Calculated properties

Task: estimate the r²SCAN+U result for La15Cu16ScO48 (space group R3, No. 146).
Answer: formation energy per atom -2.3 eV/atom

Q: What does r²SCAN+U give for Li2WF6 (space group P4_2/mnm, No. 136) (remark: the magnetic order is undecided)?
A: The largest local moment is 0.93 Bohr magnetons, the μ0M is 0.23 T and the energy by which FM order is favored over the best competing order is 0.0 meV per magnetic atom.

Q: What does r²SCANh give for scheelite-type BaMoO4 (space group I41/a)?
A: The calculated energy band gap is 5.4 eV.
Experiment gives it an optical gap of 4.47 eV (scheelite, powder, ball-milled 30 min at 850 rpm, crystallite size 27 nm, UV-Vis absorption).

Q: What does r2SCAN meta-GGA give for Ni3RuSi4 (space group R3)?
A: The bulk modulus B0 is 223 GPa.